First-principles data

Formula  Symmetry  Theory  Volume per atom [A^3/atom]
MoWSi2Ge2  Cmmm  PET-OMat-S (machine-learned potential)  14.5
KCl₂  P1̄  PET-MAD-S 1.6 (machine-learned potential)  32.1